Simulation summary

- tetragonal TaMnIr6 (P4/mmm, No. 123), parallel spins: r²SCAN calculated energy band gap 0.00 eV
- triclinic C3H5NTe2 (P-1, No. 2), under 1 GPa: TASK calculated energy band gap 2.45 eV